{"compound": "Ge", "space_group": "Fd-3m, cubic", "system": "As_Ge at the (111) intrinsic stacking fault, charge +1, relative to its site in the bulk", "method": "PBEsol on rescaled r2SCAN geometries (VASP)", "remark": "not checked against measurements", "site energy at 0.4 Å from the fault center (hexagonal stacking) [eV]": -0.032, "site energy at 2.9 Å from the fault center (hexagonal stacking) [eV]": -0.017}
{"compound": "SiC", "space_group": "P63mc, hexagonal", "system": "interstitial Li at the (5,3) triple Shockley stacking fault on the (0001) plane, 4H polytype, Zhdanov numbers counted towards the Si face, charge +1, relative to its lowest site in the bulk on the polar fault's lower-energy side", "method": "r2SCAN (VASP)", "remark": "not checked against measurements; uncertain by about 0.01 eV from the potential step across the fault", "site energy E_site for a position adjacent to 4 C and offset 0.3 Å from the middle of the fault toward the cation-polar face [eV]": 0.184, "relative energy of the site coordinated by 4 Si and 6 C atoms, 0.3 Å from the fault centre towards the anion-terminated face [eV]": 1.575, "defect site energy at a distance of 2.2 Å from the central plane of the fault in the anion-face direction (coordination: 4 C) [eV]": 0.130, "site energy E_site for a position adjacent to 3 C and offset 2.7 Å from the middle of the fault toward the cation-polar face [eV]": 0.377, "relative energy of the site coordinated by 4 Si and 6 C atoms, 2.8 Å from the fault centre towards the anion-terminated face [eV]": 1.526, "defect site energy at a distance of 4.7 Å from the central plane of the fault in the anion-face direction (coordination: 4 C) [eV]": 0.066}